K$_2$Na$_2$CeO$_4$ in C2/m, No. 12; r2SCAN meta-GGA; rms displacement at 298 K (K, a): 0.109 Å; rms displacement at 298 K (K, b): 0.119 Å; rms displacement at 298 K (K, c): 0.126 Å; rms displacement at 298 K (Na, a): 0.127 Å; rms displacement at 298 K (Na, b): 0.102 Å; rms displacement at 298 K (Na, c): 0.111 Å
CdBeS$_2$ in P$\bar{4}$m2, No. 115, at 300 K; r2SCAN meta-GGA; median free path (heat carriers): 74 nm; median speed (heat carriers): 2.7 km/s; median lifetime (heat carriers): 29 ps
MnTiO$_3$ in Cmcm, No. 63; r2SCAN+U; vibrational free energy (50 K): 67 meV/atom; vibrational free energy (100 K): 65 meV/atom; vibrational free energy (200 K): 56 meV/atom; vibrational free energy (298 K): 39 meV/atom; vibrational free energy (600 K): -50 meV/atom; vibrational free energy (1000 K): -222 meV/atom
Ni$_7$Pt in Fm$\bar{3}$m, No. 225; DFT (PBEsol); current weighted mean free path at 300 K: 45 nm; currents spin polarisation towards the majority: 70 %
CaO2 in C2/c; r2SCAN meta-GGA; strongest infrared line: 307 cm-1; strongest infrared line's intensity: 339 km/mol; total infrared intensity: 965 km/mol; highest polar longitudinal frequency: 500 cm-1
Mg$_4$TiN$_4$ in P$\bar{1}$, No. 2; r2SCAN meta-GGA; rms displacement at 298 K (N, a): 0.073 Å; rms displacement at 298 K (N, b): 0.073 Å; rms displacement at 298 K (N, c): 0.070 Å
Rb$_2$PaF$_7$ in C2/c, No. 15; r2SCAN meta-GGA; energy of formation: -3.8 eV/atom
Ca2NiCoSi4O12 in C2, at 300 K; r2SCAN+U; frequency below which heat is carried (50%): 88 cm-1; frequency below which heat is carried (90%): 263 cm-1